DFT results

[ωB97M-V/SMD//B3LYP-D4 with no outer waters] aqueous [Al(C4H3O6)(H2O)3], octahedral, singlet, ligand bound by 1 alcohol O and 2 carboxyl O, protonated at alcohol O; ligand, in any protonation state: L-tartrate: Wiberg bond order from Al to the ligand's alcohol O = 0.50, minimum Wiberg bond order between Al and a carboxyl O of the ligand = 0.40, Al–O(ligand carboxyl) Wiberg bond order (max.) = 0.41, lowest Al–H2O bond order (Wiberg) = 0.33, maximum Al–OH₂ Wiberg bond index = 0.34